r2SCAN meta-GGA predicts that monoclinic AgAuS2 (space group P2_1/c) has a conduction-band density-of-states effective mass of 1.1 mₑ, an electron effective density of states (Nc) at 300 K of 3e+19 cm^-3, an energy offset of the second conduction band from the first of 0.00 eV, an effective mass (holes) of 0.79 mₑ, a m_h* (DOS) of 1.3 mₑ and an effective density of states in the valence band at 300 K of 3.8e+19 cm^-3.

r²SCAN+rVV10 gives hexagonal H2I4LaNd (space group P-6m2) a conduction-band density-of-states effective mass of 2.5 mₑ, an electron effective density of states (Nc) at 300 K of 9.8e+19 cm^-3, an energy offset of the second conduction band from the first of 0.32 eV, an effective mass (holes) of 2.3 mₑ, a m_h* (DOS) of 3.5 mₑ and an effective density of states in the valence band at 300 K of 1.7e+20 cm^-3.

r²SCAN+rVV10 predicts that Pb3Bi2Se6 (space group R-3m) has a conduction-band density-of-states effective mass of 0.26 mₑ, an electron effective density of states (Nc) at 300 K of 3.2e+18 cm^-3, an energy offset of the second conduction band from the first of 0.29 eV, an effective mass (holes) of 0.41 mₑ, a m_h* (DOS) of 0.38 mₑ and an effective density of states in the valence band at 300 K of 5.8e+18 cm^-3.

r²SCAN+rVV10 gives rhombohedral K4La3NpSe8 (space group R-3m) a conduction-band density-of-states effective mass of 0.43 mₑ, an electron effective density of states (Nc) at 300 K of 7.1e+18 cm^-3, a separation between the lowest conduction band and the next one of the same spin of 0.05 eV, an energy separation to the opposite-spin conduction band minimum of 0.15 eV, an effective mass (holes) of 2.8 mₑ and a m_h* (DOS) of 3.2 mₑ.

r²SCAN+rVV10 predicts that K2Pa2NpSe6 (space group C2/m) has a conduction-band density-of-states effective mass of 1.7 mₑ, an electron effective density of states (Nc) at 300 K of 5.5e+19 cm^-3, a separation between the lowest conduction band and the next one of the same spin of 0.11 eV, an effective mass (holes) of 13 mₑ, a m_h* (DOS) of 12 mₑ and an effective density of states in the valence band at 300 K of 1e+21 cm^-3.

r2SCAN meta-GGA predicts that cubic tribarium silicate (space group P-43m) has a conduction-band density-of-states effective mass of 0.44 mₑ, an electron effective density of states (Nc) at 300 K of 7.3e+18 cm^-3, an energy offset of the second conduction band from the first of 0.63 eV, an effective mass (holes) of 1.2 mₑ, a m_h* (DOS) of 8.5 mₑ and an effective density of states in the valence band at 300 K of 6.2e+20 cm^-3.

r²SCAN+U+rVV10 predicts that trigonal Br6CrCsHg (space group P312) has a conduction-band density-of-states effective mass of 12 mₑ, an electron effective density of states (Nc) at 300 K of 9.9e+20 cm^-3, a separation between the lowest conduction band and the next one of the same spin of 0.01 eV, an effective mass (holes) of 8.5 mₑ, a m_h* (DOS) of 13 mₑ and an effective density of states in the valence band at 300 K of 1.2e+21 cm^-3.

r2SCAN meta-GGA predicts that monoclinic Be2O8P2Pb (space group P2_1/c) has a conduction-band density-of-states effective mass of 2.7 mₑ, an electron effective density of states (Nc) at 300 K of 1.1e+20 cm^-3, an energy offset of the second conduction band from the first of 0.03 eV, an effective mass (holes) of 8.3 mₑ, a m_h* (DOS) of 14 mₑ and an effective density of states in the valence band at 300 K of 1.3e+21 cm^-3.

r²SCAN+U gives monoclinic PbCo2(HPO4)(PO4)(OH)·H2O (space group P2_1/m) a conduction-band density-of-states effective mass of 21 mₑ, an electron effective density of states (Nc) at 300 K of 2.4e+21 cm^-3, a separation between the lowest conduction band and the next one of the same spin of 0.00 eV, an energy separation to the opposite-spin conduction band minimum of 0.18 eV, an effective mass (holes) of 10 mₑ and a m_h* (DOS) of 11 mₑ.

r2SCAN meta-GGA predicts that cubic Hg2Nb2O7 (space group Fd-3m) has a conduction-band density-of-states effective mass of 0.26 mₑ, an electron effective density of states (Nc) at 300 K of 3.3e+18 cm^-3, an energy offset of the second conduction band from the first of 2.45 eV, an effective mass (holes) of 1.4 mₑ, a m_h* (DOS) of 11 mₑ and an effective density of states in the valence band at 300 K of 8.9e+20 cm^-3.

r²SCAN+rVV10 predicts that monoclinic Cl8Na2Sr3 (space group C2/m) has a conduction-band density-of-states effective mass of 0.45 mₑ, an electron effective density of states (Nc) at 300 K of 7.6e+18 cm^-3, an energy offset of the second conduction band from the first of 0.51 eV, an effective mass (holes) of 4.2 mₑ, a m_h* (DOS) of 6.7 mₑ and an effective density of states in the valence band at 300 K of 4.4e+20 cm^-3.

r2SCAN meta-GGA gives trigonal ordered Sr0.5Ca0.5OHBr (space group P3m1) a conduction-band density-of-states effective mass of 0.37 mₑ, an electron effective density of states (Nc) at 300 K of 5.6e+18 cm^-3, an energy offset of the second conduction band from the first of 0.89 eV, an effective mass (holes) of 2.6 mₑ, a m_h* (DOS) of 4.8 mₑ and an effective density of states in the valence band at 300 K of 2.7e+20 cm^-3.

r2SCAN meta-GGA predicts that orthorhombic ruthenium ditelluride has a conduction-band density-of-states effective mass of 1.7 mₑ, an electron effective density of states (Nc) at 300 K of 5.7e+19 cm^-3, an energy offset of the second conduction band from the first of 0.00 eV, an effective mass (holes) of 0.45 mₑ, a m_h* (DOS) of 0.72 mₑ and an effective density of states in the valence band at 300 K of 1.5e+19 cm^-3.

r2SCAN meta-GGA gives orthorhombic B2GeO8Sm2 (space group Pbcn) a conduction-band density-of-states effective mass of 0.74 mₑ, an electron effective density of states (Nc) at 300 K of 1.6e+19 cm^-3, an energy offset of the second conduction band from the first of 0.14 eV, an effective mass (holes) of 7.4 mₑ, a m_h* (DOS) of 13 mₑ and an effective density of states in the valence band at 300 K of 1.1e+21 cm^-3.

r²SCAN+rVV10 gives RaPb2P2 (space group R-3m) a conduction-band density-of-states effective mass of 0.19 mₑ, an electron effective density of states (Nc) at 300 K of 2e+18 cm^-3, an energy offset of the second conduction band from the first of 1.74 eV, an effective mass (holes) of 0.31 mₑ, a m_h* (DOS) of 0.28 mₑ and an effective density of states in the valence band at 300 K of 3.7e+18 cm^-3.

r2SCAN meta-GGA predicts that BiScWO6 (space group P-31c) has a conduction-band density-of-states effective mass of 1.7 mₑ, an electron effective density of states (Nc) at 300 K of 5.4e+19 cm^-3, an energy offset of the second conduction band from the first of 0.53 eV, an effective mass (holes) of 0.56 mₑ, a m_h* (DOS) of 0.55 mₑ and an effective density of states in the valence band at 300 K of 1e+19 cm^-3.

r²SCAN+rVV10 gives orthorhombic AlLa3Se6 (space group Cmc2_1) a conduction-band density-of-states effective mass of 1.5 mₑ, an electron effective density of states (Nc) at 300 K of 4.7e+19 cm^-3, an energy offset of the second conduction band from the first of 0.43 eV, an effective mass (holes) of 1.4 mₑ, a m_h* (DOS) of 2.1 mₑ and an effective density of states in the valence band at 300 K of 7.6e+19 cm^-3.

r²SCAN+rVV10 predicts that orthorhombic PoRb (space group Pbam) has a conduction-band density-of-states effective mass of 1.5 mₑ, an electron effective density of states (Nc) at 300 K of 4.5e+19 cm^-3, an energy offset of the second conduction band from the first of 0.00 eV, an effective mass (holes) of 0.54 mₑ, a m_h* (DOS) of 0.63 mₑ and an effective density of states in the valence band at 300 K of 1.3e+19 cm^-3.

r²SCAN+U gives triclinic Ac2MgMoO6 (space group P-1) a conduction-band density-of-states effective mass of 3.9 mₑ, an electron effective density of states (Nc) at 300 K of 1.9e+20 cm^-3, a separation between the lowest conduction band and the next one of the same spin of 0.98 eV, an effective mass (holes) of 9.1 mₑ, a m_h* (DOS) of 12 mₑ and an effective density of states in the valence band at 300 K of 1e+21 cm^-3.

r2SCAN meta-GGA gives ZnInF4 (space group P1) a conduction-band density-of-states effective mass of 1.3 mₑ, an electron effective density of states (Nc) at 300 K of 3.7e+19 cm^-3, an energy offset of the second conduction band from the first of 2.43 eV, an effective mass (holes) of 3.8 mₑ, a m_h* (DOS) of 6.2 mₑ and an effective density of states in the valence band at 300 K of 3.8e+20 cm^-3.

r²SCAN+rVV10 predicts that cubic FK3Se (space group Pm-3m) has a conduction-band density-of-states effective mass of 0.32 mₑ, an electron effective density of states (Nc) at 300 K of 4.5e+18 cm^-3, an energy offset of the second conduction band from the first of 1.16 eV, an effective mass (holes) of 1.7 mₑ, a m_h* (DOS) of 4.1 mₑ and an effective density of states in the valence band at 300 K of 2.1e+20 cm^-3.

r2SCAN meta-GGA predicts that monoclinic La4O7Pd (space group C2/m) has a conduction-band density-of-states effective mass of 1.4 mₑ, an electron effective density of states (Nc) at 300 K of 4.2e+19 cm^-3, an energy offset of the second conduction band from the first of 3.32 eV, an effective mass (holes) of 2.3 mₑ, a m_h* (DOS) of 5.8 mₑ and an effective density of states in the valence band at 300 K of 3.5e+20 cm^-3.

r²SCAN+U gives monoclinic Li4MnO6Ti (space group C2) a conduction-band density-of-states effective mass of 4.8 mₑ, an electron effective density of states (Nc) at 300 K of 2.7e+20 cm^-3, a separation between the lowest conduction band and the next one of the same spin of 0.10 eV, an energy separation to the opposite-spin conduction band minimum of 0.52 eV, an effective mass (holes) of 2.9 mₑ and a m_h* (DOS) of 3.1 mₑ.

r²SCAN+rVV10 gives triclinic C9H10Br2O (space group P-1) a conduction-band density-of-states effective mass of 1.6 mₑ, an electron effective density of states (Nc) at 300 K of 5e+19 cm^-3, an energy offset of the second conduction band from the first of 0.19 eV, an effective mass (holes) of 3.4 mₑ, a m_h* (DOS) of 3.8 mₑ and an effective density of states in the valence band at 300 K of 1.9e+20 cm^-3.

r²SCAN+rVV10 predicts that triclinic C14H12Cl2N2O (space group P-1) has a conduction-band density-of-states effective mass of 4.9 mₑ, an electron effective density of states (Nc) at 300 K of 2.7e+20 cm^-3, an energy offset of the second conduction band from the first of 0.02 eV, an effective mass (holes) of 15 mₑ, a m_h* (DOS) of 8.4 mₑ and an effective density of states in the valence band at 300 K of 6.1e+20 cm^-3.

r²SCAN+rVV10 gives triclinic C16H10F4I2N6O2 (space group P-1) a conduction-band density-of-states effective mass of 4.8 mₑ, an electron effective density of states (Nc) at 300 K of 2.6e+20 cm^-3, an energy offset of the second conduction band from the first of 0.07 eV, an effective mass (holes) of 4.0 mₑ, a m_h* (DOS) of 4.4 mₑ and an effective density of states in the valence band at 300 K of 2.3e+20 cm^-3.

r2SCAN meta-GGA gives orthorhombic F6MgPdRb (space group Imma) a conduction-band density-of-states effective mass of 28 mₑ, an electron effective density of states (Nc) at 300 K of 3.8e+21 cm^-3, a separation between the lowest conduction band and the next one of the same spin of 0.32 eV, an effective mass (holes) of 4.9 mₑ, a m_h* (DOS) of 13 mₑ and an effective density of states in the valence band at 300 K of 1.1e+21 cm^-3.

r2SCAN meta-GGA predicts that monoclinic ClCrNdO4 (space group C2/m) has a conduction-band density-of-states effective mass of 2.7 mₑ, an electron effective density of states (Nc) at 300 K of 1.1e+20 cm^-3, an energy offset of the second conduction band from the first of 0.09 eV, an effective mass (holes) of 1.7 mₑ, a m_h* (DOS) of 9.3 mₑ and an effective density of states in the valence band at 300 K of 7.2e+20 cm^-3.

r2SCAN meta-GGA gives monoclinic CeLi2ScSe4 (space group P2/m) a conduction-band density-of-states effective mass of 0.65 mₑ, an electron effective density of states (Nc) at 300 K of 1.3e+19 cm^-3, a separation between the lowest conduction band and the next one of the same spin of 0.11 eV, an energy separation to the opposite-spin conduction band minimum of 0.07 eV, an effective mass (holes) of 36 mₑ and a m_h* (DOS) of 13 mₑ.

r²SCAN+rVV10 predicts that triclinic C14H10FNO2 (space group P-1) has a conduction-band density-of-states effective mass of 3.5 mₑ, an electron effective density of states (Nc) at 300 K of 1.7e+20 cm^-3, an energy offset of the second conduction band from the first of 0.55 eV, an effective mass (holes) of 9.0 mₑ, a m_h* (DOS) of 6.2 mₑ and an effective density of states in the valence band at 300 K of 3.9e+20 cm^-3.

r²SCAN+U predicts that trigonal BiCrO6U (space group P-31c) has a conduction-band density-of-states effective mass of 17 mₑ, an electron effective density of states (Nc) at 300 K of 1.8e+21 cm^-3, a separation between the lowest conduction band and the next one of the same spin of 0.03 eV, an effective mass (holes) of 15 mₑ, a m_h* (DOS) of 22 mₑ and an effective density of states in the valence band at 300 K of 2.5e+21 cm^-3.

r²SCAN+U gives V2(PO4)3 (space group P-1) a conduction-band density-of-states effective mass of 8.3 mₑ, an electron effective density of states (Nc) at 300 K of 5.9e+20 cm^-3, a separation between the lowest conduction band and the next one of the same spin of 0.00 eV, an energy separation to the opposite-spin conduction band minimum of 0.09 eV, an effective mass (holes) of 27 mₑ and a m_h* (DOS) of 9.9 mₑ.